DFT results

formula, method, ideal work of separation [J/m^2], shear stiffness K_s [GPa/nm], vertical gap between the layers' outermost atomic centres [Å]
bilayer CoBr2, r2SCAN+rVV10, 0.214, 10.3, 3.25